Simulation summary

- InGaAl2N4 (I-42m), +2.4% biaxial strain in the (001) plane: PBEsol cell volume per atom 12.0 Å^3/atom